Calculations on MgHf3N4 [Pm-3m] with r2SCAN meta-GGA yield a net magnetic moment of 0.00 μB/atom.
With r2SCAN meta-GGA, we obtain for τ-Ti2Co21B6 (remark: the magnetic order is undecided) a net magnetic moment of 0.88 μB/atom.
With r2SCAN meta-GGA, we obtain for Li2NiIr2Zn [Cm] (remark: the magnetic order is undecided) a net magnetic moment of 0.11 μB/atom.
Calculations on AgCuHgGeTe4 [I-4] with r²SCAN+rVV10 yield a net magnetic moment of 0.00 μB/atom.
Calculations on Ti2Nb3Co4CuGe5 [C2] with r2SCAN meta-GGA yield a net magnetic moment of 0.00 μB/atom.
With r2SCAN meta-GGA, we obtain for BaZr2CoNiBiSb2 [P3m1] a net magnetic moment of 0.00 μB/atom.
Calculations on CsAgSe [P63/mmc] with r²SCAN+rVV10 yield a net magnetic moment of 0.00 μB/atom.
With rev-vdW-DF2, we obtain for HfGeTe4 [Pm] a net magnetic moment of 0.00 μB/atom.
With r²SCAN+U, we obtain for InV3O9 [P21/m] a net magnetic moment of 0.00 μB/atom.
With r2SCAN meta-GGA, we obtain for Nb12AlSnSb2 [Fm-3] a net magnetic moment of 0.00 μB/atom.
Calculations on TiMoB2C [R3m] with DFT (PBEsol) yield a net magnetic moment of 0.00 μB/atom.
Calculations on NaAsTe2 [I41md] with r2SCAN meta-GGA yield a net magnetic moment of 0.00 μB/atom.